Calculated properties

tetragonal BiGa₂Pt₂ [I4/mmm] by r2SCAN → abs. cross section per particle volume (small sphere in water, 400–700 nm) 16 μm²/μm³, abs. cross section per particle volume (small sphere in water, 700–1350 nm) 3.5 μm²/μm³